Calculated properties

- amorphous In-Ga-Zn oxide (In:Ga:Zn = 2:1:3), Zn atom (with a share of the trapped electrons; neighbours O at 2.02, 2.08 and 2.10 Å; nearest metal Zn at 2.43 Å; 1.63 Å from the defect) at an O vacancy (charge 0; the missing O was bonded to 1 In, 1 Ga and 2 Zn; nearest metals Zn at 1.6 Å, Zn at 1.6 Å, In at 2.0 Å, Ga at 2.3 Å and Zn at 3.3 Å): LAK on r²SCAN geometries (remark: such values missed their lab check; a learned potential made the glass) ⁶⁷Zn NQCC (C_Q) 22.2 MHz, asymmetry parameter of the nuclear quadrupole interaction 0.11
- rhombohedral lanthanum aluminate (R-3c), Ce at the Al position (Ce(Al)): HSE (remark: a further charge may be stable; not checked against measurements) most positive stable charge state 1 e, lowest charge state that is stable 0.00 e
- the gas-phase ligand exchange NiHCl + SiH4 → NiH2 + SiH3Cl: ωB97X-D3(BJ) activation entropy ΔS‡ at 298 K and 1 bar (triplet pathway, relative to isolated reactants) -127.5 J/(mol K), ΔZPE‡ relative to separated reactants (triplet path) 6.7 kJ/mol
- amorphous Ga-Zn oxide (Ga:Zn = 1:1), O atom (bonded to 2 Ga and 2 Zn; 3.04 Å from the defect) at interstitial H (charge -1; as H on metal; nearest metals Zn at 1.6 Å, Zn at 1.8 Å, Ga at 3.1 Å, Ga at 3.1 Å and Zn at 3.3 Å): r²SCAN (remark: not checked against measurements; a learned potential made the glass; usually not the lowest form at this charge; without the cell's charged background, about 0.2 eV higher per unit of positive charge; with the core hole its sign may differ) O 1s binding energy shift in the initial-state approximation, relative to the O mean in the pristine film 0.58 eV, initial-state ΔBE(O 1s) vs. the same atom without the defect 0.10 eV
- α-alumina, Ir at the Al position (Ir(Al)), charge +1, spin 1/2, about C3 symmetry, nucleus: O with 3 Al at 1.85 to 2.01 Å and 1 Ir at 1.97 Å, 1.97 Å from the atom with the most spin, mean of 3 alike: HSE l = 1 component of the spin population in the atom's PAW sphere 0.037 electrons
- monoclinic gallium oxide, pair made of Hf at the Ga position and interstitial O (Hf(Ga)–O(i)), charge 0, spin 1/2, on the Ga site with 6 O at a mean 2.00 Å, about C1 symmetry, nucleus: Hf with 7 O at 2.04 to 2.22 Å, part of the defect, 2.08 Å from the atom with the most spin: DD-PBE0 on HSE06 geometries (remark: this charge is never the stable one; the isotropic part lacks core polarization) ¹⁷⁷Hf Fermi contact hyperfine interaction -28.7 MHz, ¹⁷⁷Hf dipolar HFC A_dip (A∥ = A_iso + 2A_dip) -0.75 MHz
- MgSe2Zn (P-4m2), Ti interstitial defect (Ti(i)), an ordered alloy: HSE (remark: a lower state may be missing; a charge may not be stable; a further charge may be stable; this method missed its lab check) most positive stable charge state 4 e
- oxygen-vacancy–hydrogen complex near the interface of SiO2-capped polar GaN, 2.5 Å into the amorphous SiO2 from interface 1, the Ga face, (0001), of GaN against SiO2: HSE (remark: one site in one model; the passivant doesn't stay bonded at the defect; this method missed its lab check) isotropic part of the 29Si hyperfine tensor at the atom with the largest spin, charge state +2 -327.7 MHz
- reaction step from RuCl2(CO)3* and Si(CH3)3* to RuCl(CO)3* and SiCl(CH3)3* on the Ru(0001) facet: harmonic transition-state theory on RPBE//rev-vdW-DF2 (remark: a ligand is bound by another atom than usual; an earlier saddle may be higher) 300 °C reverse rate constant per site at unit coverages, log10(k/s⁻¹) -2.3
- amorphous InGaZnO_x (In/Ga/Zn molar ratio 1/2/1), O atom (bonded to 2 Ga and 1 Zn; 3.79 Å from the defect) at an O vacancy (charge +2; the missing O was bonded to 2 In, 1 Ga and 1 Zn; nearest metals Ga at 2.1 Å, In at 2.3 Å, Zn at 2.6 Å, In at 3.1 Å and Zn at 3.3 Å): r²SCAN (remark: such values missed their lab check; a learned potential made the glass) ¹⁷O quadrupolar coupling constant C_Q 4.96 MHz, asymmetry parameter of the nuclear quadrupole interaction 0.24
- Pt_Si + H near the SiO2/Si(001) interface, 3.6 Å into the Si from interface 1: HSE (remark: one site in one model; not checked against measurements) defect binding energy (positive if binding is favorable) relative to H_i placed 7.1 Å inside the Si, with the Fermi energy at the VBM of Si 1.07 eV, binding energy with respect to the hydrogen interstitial 7.1 Å deep in the silicon (positive when bound) for a Fermi level in the middle of the silicon band gap 1.43 eV, binding energy with respect to the hydrogen interstitial 7.1 Å deep in the silicon (positive when bound) for a Fermi level at the silicon conduction band edge 1.59 eV
- Cl adsorbed on free-standing single-layer GaTe: dielectric-dependent range-separated hybrid r²SCAN (remark: such values missed their lab check) (1+/0) charge transition level above the VBM 0.85 eV, (1+/0) charge transition level below the CBM 1.98 eV, (+1/0) charge transition level relative to the vacuum level -5.23 eV, (0/1−) charge transition level above the VBM 1.47 eV, (0/1−) charge transition level below the CBM 1.37 eV, (0/-1) charge transition level relative to the vacuum level -4.62 eV
- zinc-blende GeSi, Cr at the Si position (Cr(Si)), an ordered alloy, charge -1, spin 3/2, about C3v symmetry, nucleus: Cr with 4 Ge at 2.45 to 2.46 Å, part of the defect and with the most spin: DD-PBE0 on HSE06 geometries (remark: not checked against measurements; may be spin-contaminated) ⁵³Cr quadrupolar coupling constant CQ 30.1 MHz
- bare RuO2(110), ordered monolayer of the sulfonic acid C6H6O3S (R-SO3H → RSO3* + H*, R = phenyl, H* on a surface anion), 2.55 molecules per nm², 1 per cell: r²SCAN+rVV10 on rev-vdW-DF2 geometries (remark: this kind of calculation missed its lab check; r2SCAN+rVV10's magnetism here may be an artefact; such changes were mostly too negative; without spin, though the layer may be magnetic) coating-induced work function change -0.50 eV
- reaction Ti(N(CH3)2)4* → Ti(CH3NCH2)(N(CH3)2)3* + H* on Si-terminated C54-TiSi2(111) precovered with 3.9 N(CH3)2 per nm², 1.82 nm² cell: rev-vdW-DF2 (remark: this method missed its lab check on clean surfaces' barriers; the search may have missed a lower arrangement of the layer; it binds differently on the clean surface) ΔEa,app (covered − clean), with gas-phase reference states 1.62 eV
- N replacing O near the interface of an amorphous HfO2 layer on amorphous InGa3Zn2O8, 5.5 Å into the amorphous HfO2 from interface 1, at a site bonded to 4 Hf: TASK (remark: one site in one model; a metastable level in HSE06; includes a wider rearrangement of the stack; not converged with the cell's size; the same calculation in HSE06 missed its lab check) ε(+4/+3) − E_VBM, a-InGa3Zn2O8 1.26 eV
- bilayer of GaSe-type Ga2SeTe (Te-Ga-Ga-Se from the bottom) on ZrSe2 in AbC AbbA stacking, sites lettered from the bottom, anions in capitals, strained to a common lattice: rev-vdW-DF2 (remark: not checked against measurements; rough, as the gap is nearly or fully closed; sensitive to the choice of valence shells) vertical distance between the nearest atomic planes of adjacent layers 3.173 Å
- h-boron nitride (P63/mmc), pair made of Si at the B position and Si at the B position (Si(B)–Si(B)), at the measured lattice, charge +1, spin 1/2, about C1 symmetry, nucleus: Si with 4 N at 1.65 to 1.93 Å, part of the defect, 2.81 Å from the atom with the most spin: HSE (remark: the isotropic part lacks core polarization) isotropic ²⁹Si hyperfine parameter A_iso 2.72 MHz, ²⁹Si anisotropic hyperfine parameter b (with A∥ = a + 2b) -0.74 MHz
- a-In-Ga-Zn-O (In:Ga:Zn = 1:3:6) containing an O_i defect: DD-PBE0 (remark: a learned potential made the glass; not checked against measurements; it may sooner change its charge at most sites; a lower hop is often missed) standard deviation over sites of the lowest single-hop barrier (charge 0, the O-O bond passes to another pair of O) 0.33 eV
- AlSc (Pm-3m), Si diffusing by the vacancy mechanism, on Al's site, paired with a vacancy of Al: PBEsol on r²SCAN geometries (remark: not checked against measurements) Eb(solute–vacancy), with Eb > 0 for attraction 0.29 eV
- amorphous Ga-Zn oxide (Ga:Zn = 2:1), Zn atom (bonded to 4 O; 2.63 Å from the defect) at interstitial H (charge +1; as a hydroxyl; nearest metals Ga at 2.5 Å, Zn at 2.6 Å, Ga at 3.2 Å, Zn at 3.3 Å and Ga at 3.3 Å): r²SCAN (remark: such values missed their lab check; a learned potential made the glass; includes a lasting rearrangement of the glass) ⁶⁷Zn NQCC (C_Q) 33.9 MHz, asymmetry parameter of the nuclear quadrupole interaction 0.59
- a-InZnO (In:Zn = 5:1), O atom (bonded to 4 In; 2.94 Å from the defect) at an O vacancy holding one H (charge +1; as H on metal; the missing O was bonded to 4 In; nearest metals In at 2.0 Å, In at 2.3 Å, In at 2.5 Å, In at 2.9 Å and Zn at 3.4 Å): LAK on r²SCAN geometries (remark: such values missed their lab check; a learned potential made the glass) ¹⁷O quadrupolar coupling constant C_Q 2.17 MHz
- germanium (Ge) (Fd-3m), Au dopant on the Ge lattice site at the Shockley partial with 30° between its line and Burgers vector, Burgers vector 1/6⟨112⟩, line along ⟨110⟩, glide plane (111), core structure: glide set, with its core atoms paired along the line, one defect per 16.1 Å of line: r²SCAN (remark: this method missed its lab check in Si) defect–dislocation interaction energy, attraction counted as positive, Fermi energy 0.09 eV above the valence band edge 1.27 eV, defect–dislocation interaction energy, attraction counted as positive, Fermi energy 0.23 eV above the valence band edge 1.32 eV
- thermal Rh ALD (precursor: Rh(C2H4)2(acac), reactant: H2O, substrate: Rh(111)), doses: 10 Pa for 2 s then 100 Pa for 10 s, with 5 s purges, acac: acetylacetonate: a mean-field microkinetic model on r²SCAN+rVV10//rev-vdW-DF2 (worse than guessing on published processes) (remark: this model missed its lab check; the model has no sink for the precursor's carbon, so any that stays limits growth; the slab's lower magnetic state isn't used; self-limited growth) net areal density of Rh atoms added per cycle at 400 °C 3.4 atoms/nm²
- aqueous cleavage of the Si-As bond of SiF3-AsH2 (a cluster model of arsenic-doped silicon) by HF, 3 further explicit waters, etchant at 1 mol/L, associative path: ωB97M-V/SMD//B3LYP-D4 (remark: this method missed its lab check) relative electronic energy of the pre-reactive complex (separated reactants set to zero) -16.3 kJ/mol, electronic energy change from the isolated reactants to the first TS (silicon–fluorine bond formation and hydrogen transfer) -12.3 kJ/mol, first-intermediate (adduct) electronic energy relative to the free reactants -50.9 kJ/mol, electronic energy of TS2 (Si–O bond formation) relative to separated reactants -14.4 kJ/mol, INT2 (adduct) electronic energy relative to infinitely separated reactants -27.1 kJ/mol, electronic energy at the third saddle point (breaking Si···As bond, transfer of H) with the separated reactants taken as zero -14.8 kJ/mol
- chromium disilicide (CrSi2) (P6222), C40 structure, in tension along [10-10], other stresses relaxed: r²SCAN minimum phonon frequency over q-points commensurate with a small supercell at a tensile strain of 12.5% (excluding acoustic modes at Γ, imaginary given as negative) 3.16 THz
- the fourth transition state in the aqueous oxidation of the Cd-S bond of Cd(OH)(H2O)2-SH (a cluster model of CdS) by Br2, 3 further explicit waters, etchant at 1 mol/L, multistep oxidation; at this point: Cd-O forms and Cd-S breaks: B3LYP-D4/C-PCM Cd(central)–S(leaving) bond length 3.195 Å, imaginary-mode frequency νi (magnitude) 60 1/cm, bond-forming Cd–O distance 2.526 Å, angle between the incoming and leaving groups at the reaction center 65 °
- the reaction SiH3N(CH3)2* → N(CH3)2* + SiH3* on Si-terminated PtSi(011) (axes b < a < c) precovered with 5.1 F per nm², 1.58 nm² cell: harmonic transition-state theory on RPBE//rev-vdW-DF2 (remark: the surface itself rearranges; the layer rearranges into a higher form than its reference, and a lower one may exist; may be too fast, as any rise to the separated fragments isn't counted) log₁₀ of the forward rate constant kf (s⁻¹) at 200 °C -4.8, log₁₀ of the forward rate constant kf (s⁻¹) at 300 °C -1.9, log₁₀ of the forward rate constant kf (s⁻¹) at 400 °C 0.1
- amorphous InGaZnO4 generated with a cooling rate of 3 K/ps, O atom (neighbours Ga at 1.83 Å (which has 4 O), Zn at 1.98 Å (5 O), Zn at 2.02 Å (4 O), In at 2.24 Å (6 O); 2.24 Å from the defect) at an O vacancy (charge +2; the missing O was bonded to 2 Ga and 2 Zn; nearest metals Ga at 2.1 Å, Zn at 2.2 Å, Zn at 2.3 Å, Ga at 2.4 Å and In at 3.4 Å): r²SCAN with a full core hole (remark: such values missed their lab check; a learned potential made the glass) ΔE_onset (O K-edge XAS, relative to the same atom without the defect) -0.23 eV, O K-edge absorption centroid shift relative to the same atom without the defect -0.30 eV
- reaction [Ce(C2H4NO2)2(H2O)5]⁺ + C2H4NO2⁻ ⇌ [Ce(C2H4NO2)3(H2O)3] + 2 H2O in aqueous solution, ligand, in any protonation state: glycinate: PBE0-D3(BJ)/SMD//B3LYP-D4 with no outer waters (remark: the same calculation in ωB97M-V/SMD missed its lab check; the method's mean absolute error on like measurements is 10.0 log units) log K for binding at 25 °C 7.7
- hydroxylated m-HfO2(-111) with 2.3 terminal and 2.3 bridging OH groups per nm², band of the Hf-O stretch of OH bonded to two Hf (one mode per cell) at the reacting site before the step O-H* + O-MoO2Cl* → (O)2MoO2* + HCl (earlier: MoO2Cl2 binds at O-H and loses Cl as HCl), 1.3 nm² cell: GGA-PBEsol (remark: not checked against measurements; other bonds also changed, which the equation doesn't show; less sure, as it couples to atoms that were held) out-of-plane IR intensity per cell 22 km/mol
- surface-fluorinated rutile-type SnO2(110) with an areal F density of 9.3 nm⁻², reaction Sn* + 4 F* + 2 CH3CN(g) → Sn vacancy + SnF4(CH3CN)2(g) at a top Sn atom (originally bonded to 5 O and 1 F), 1.29 nm² cell: r²SCAN+rVV10 (remark: not checked against measurements; sensitive to the slab's thickness) overall reaction energy per removed atom 4.50 eV